Calculated properties

Ti4GeN2 [Cmcm, No. 63], +1.5% uniaxial deformation along [100]
functional: r²SCAN
cell parameter a: 3.237 Å
b: 10.15 Å
unit cell dimension c: 10.59 Å
volumetric mass density: 5.576 g/cm³
average distance from each atom to its closest neighbor: 2.150 Å
min. Ti–1NN distance: 2.060 Å

2H-TaS2 [P63/mmc], +2.4% uniaxial strain along [1-100]
functional: r2SCAN+D3(BJ)
cell parameter a: 3.373 Å
unit cell dimension c: 12.07 Å
volumetric mass density: 6.952 g/cm³
average distance from each atom to its closest neighbor: 2.465 Å
min. S–1NN distance: 2.465 Å
longest S bond length in the first coordination shell: 2.489 Å
experimental value: unstrained TaS2 (2H, P63/mmc): a = 3.31, c = 12.07 Å; unstrained TaS2 (hexagonal, P63/mmc): density 6.86 g/cm³

Ga2Al2PAs3 [P3m1], -1% uniaxial strain along [0001]
functional: HSE06
cell parameter a: 3.979 Å
unit cell dimension c: 12.93 Å
volumetric mass density: 4.207 g/cm³
average distance from each atom to its closest neighbor: 2.420 Å
min. P–1NN distance: 2.370 Å
longest P bond length in the first coordination shell: 2.407 Å

Ca2Au4GaGe3 [P-4m2, No. 115], at a pressure of 2 GPa
functional: r²SCAN
cell parameter a: 4.281 Å
unit cell dimension c: 10.87 Å
volumetric mass density: 9.637 g/cm³
average distance from each atom to its closest neighbor: 2.678 Å
min. Au–1NN distance: 2.470 Å
longest Au bond length in the first coordination shell: 2.606 Å

Ru4Cu3Al3 [Cm], -0.8% biaxial strain in the (001) plane
functional: r²SCAN
cell parameter a: 15.15 Å
b: 2.867 Å
unit cell dimension c: 6.132 Å
volumetric mass density: 8.628 g/cm³
average distance from each atom to its closest neighbor: 2.550 Å
min. Ru–1NN distance: 2.553 Å

Ta4Nb7 [P-1, No. 2], ε_biax = -1.5% in the (001) plane
functional: r²SCAN
cell parameter a: 2.826 Å
b: 7.082 Å
unit cell dimension c: 9.964 Å
volumetric mass density: 11.62 g/cm³
average distance from each atom to its closest neighbor: 2.813 Å
min. Nb–1NN distance: 2.790 Å

Zr4S2Se5Te [P3m1], -1% biaxial strain in the (0001) plane
functional: r2SCAN+D3(BJ)
cell parameter a: 3.737 Å
unit cell dimension c: 24.84 Å
volumetric mass density: 5.258 g/cm³
average distance from each atom to its closest neighbor: 2.657 Å
min. Te–1NN distance: 2.894 Å
longest Te bond length in the first coordination shell: 2.894 Å

ZrPtS4 [P2/m, No. 10]
functional: r2SCAN+D3(BJ)
cell parameter a: 5.777 Å
b: 3.616 Å
unit cell dimension c: 5.927 Å
volumetric mass density: 5.564 g/cm³
average distance from each atom to its closest neighbor: 2.447 Å
∠(a, c) of the conventional cell: 92.15 °

CuGaOSe [P3m1], at 5 GPa
functional: r²SCAN
cell parameter a: 3.565 Å
unit cell dimension c: 5.834 Å
volumetric mass density: 5.902 g/cm³
average distance from each atom to its closest neighbor: 2.008 Å
min. Se–1NN distance: 2.331 Å
longest Se bond length in the first coordination shell: 2.396 Å

ordered Ge0.5Sn0.25Si0.25O2 [Imm2, No. 44]
functional: r²SCAN
cell parameter a: 6.238 Å
b: 6.356 Å
unit cell dimension c: 5.835 Å
volumetric mass density: 6.030 g/cm³
average distance from each atom to its closest neighbor: 1.844 Å

Ca3Ga3Si2SbO14 [P321]
functional: HSE06
cell parameter a: 8.130 Å
unit cell dimension c: 4.998 Å
volumetric mass density: 4.245 g/cm³
average distance from each atom to its closest neighbor: 1.820 Å

La2NiGaO6 [C2/m, No. 12], NSP calculation
functional: r²SCAN
cell parameter a: 9.450 Å
b: 5.438 Å
unit cell dimension c: 5.508 Å
volumetric mass density: 7.240 g/cm³
average distance from each atom to its closest neighbor: 2.038 Å

RuGaO4 [P21/c, No. 14]
functional: r²SCAN
cell parameter a: 5.479 Å
b: 4.534 Å
unit cell dimension c: 5.483 Å
volumetric mass density: 6.237 g/cm³
average distance from each atom to its closest neighbor: 1.941 Å
∠(a, c) of the conventional cell: 113.4 °

W2MoCo [R-3m, No. 166]
functional: r²SCAN
cell parameter a: 2.724 Å
unit cell dimension c: 27.91 Å
volumetric mass density: 14.51 g/cm³
average distance from each atom to its closest neighbor: 2.691 Å

Sr2SnS3 [Immm, No. 71]
functional: HSE06
cell parameter a: 4.229 Å
b: 5.963 Å
unit cell dimension c: 12.71 Å
volumetric mass density: 4.043 g/cm³
average distance from each atom to its closest neighbor: 2.977 Å

SrCuTeO6 [P-31c], +2.4% biaxial strain in the (0001) plane
functional: r²SCAN
cell parameter a: 5.224 Å
unit cell dimension c: 10.58 Å
volumetric mass density: 4.978 g/cm³
average distance from each atom to its closest neighbor: 2.004 Å
min. Te–1NN distance: 1.931 Å
longest Te bond length in the first coordination shell: 1.931 Å